Calculated properties

crystal  space group  method  result
zinc-blende tin carbide  F-43m  SevenNet-0 (machine-learned potential)  G_VRH 73.45 GPa; Hill Young's modulus EH 190.7 GPa; second-order elastic constant C11 220.7 GPa; second-order elastic constant C12 125.3 GPa; second-order elastic constant C44 98.15 GPa; Poisson's ratio νH in the Hill approximation 0.298
trigonal Si3Sn  P3m1  r2SCAN meta-GGA  G_VRH 51.85 GPa; Hill Young's modulus EH 126.9 GPa; second-order elastic constant C11 151.5 GPa; second-order elastic constant C12 43.12 GPa; second-order elastic constant C13 28.99 GPa; second-order elastic constant C33 185.2 GPa
Al5PAs4  I-4m2  MACE-MPA-0 (machine-learned potential)  G_VRH 36.92 GPa; Hill Young's modulus EH 97.04 GPa; second-order elastic constant C11 145.7 GPa; second-order elastic constant C12 45.41 GPa; second-order elastic constant C13 71.71 GPa; second-order elastic constant C33 114.5 GPa
MgCuP  Pnma  DFT (PBE)  G_VRH 47.95 GPa; Hill Young's modulus EH 123.0 GPa; Poisson's ratio νH in the Hill approximation 0.282; polycrystalline longitudinal elastic wave velocity vl 6.000 km s⁻¹; S-wave velocity of the polycrystalline material 3.305 km s⁻¹; θD from elastic constants 444.9 K
rhombohedral Al5As2P3  R3m  GFN1-xTB (tight binding)  G_VRH 34.16 GPa; Hill Young's modulus EH 87.93 GPa; second-order elastic constant C11 122.7 GPa; second-order elastic constant C12 46.67 GPa; second-order elastic constant C13 37.79 GPa; second-order elastic constant C33 130.1 GPa
tetragonal As3Rb5Sr2  I4/mmm  MACE-MPA-0 (machine-learned potential)  G_VRH 9.80 GPa; Hill Young's modulus EH 24.66 GPa; second-order elastic constant C11 31.68 GPa; second-order elastic constant C12 14.73 GPa; second-order elastic constant C13 8.89 GPa; second-order elastic constant C33 26.77 GPa
tetragonal AlN2Sc  P4/mmm  MACE-MPA-0 (machine-learned potential)  G_VRH 152.6 GPa; Hill Young's modulus EH 373.1 GPa; second-order elastic constant C11 460.8 GPa; second-order elastic constant C12 77.43 GPa; second-order elastic constant C13 146.5 GPa; second-order elastic constant C33 359.9 GPa
trigonal Ge2NiZn  P-3m1  PET-OMat-S (machine-learned potential)  G_VRH 31.49 GPa; Hill Young's modulus EH 84.33 GPa; second-order elastic constant C11 127.7 GPa; second-order elastic constant C12 82.36 GPa; second-order elastic constant C13 49.38 GPa; second-order elastic constant C33 169.2 GPa
monoclinic scandium niobate  P2_1/c  MACE-MPA-0 (machine-learned potential)  G_VRH 92.36 GPa; Hill Young's modulus EH 239.7 GPa; Poisson's ratio νH in the Hill approximation 0.297; polycrystalline longitudinal elastic wave velocity vl 8.037 km s⁻¹; S-wave velocity of the polycrystalline material 4.315 km s⁻¹; θD from elastic constants 640.0 K
trigonal Pb2Se3Sn  P-3m1  DFT (PBE)  G_VRH 27.94 GPa; Hill Young's modulus EH 69.92 GPa; second-order elastic constant C11 82.06 GPa; second-order elastic constant C12 23.55 GPa; second-order elastic constant C13 34.98 GPa; second-order elastic constant C33 70.88 GPa
rhombohedral In2PSb  R3m  PET-MAD-S 1.6 (machine-learned potential)  G_VRH 23.09 GPa; Hill Young's modulus EH 60.26 GPa; second-order elastic constant C11 84.60 GPa; second-order elastic constant C12 34.69 GPa; second-order elastic constant C13 31.78 GPa; second-order elastic constant C33 97.81 GPa
trigonal AlN3ScY  P3m1  SevenNet-l3i5 (machine-learned potential)  G_VRH 92.46 GPa; Hill Young's modulus EH 236.8 GPa; second-order elastic constant C11 301.6 GPa; second-order elastic constant C12 131.6 GPa; second-order elastic constant C13 94.87 GPa; second-order elastic constant C33 376.7 GPa